Calculated properties

hybrid DFT (HSE06) run on RaTe (Fm-3m) finished: formation energy = -1.9 eV atom⁻¹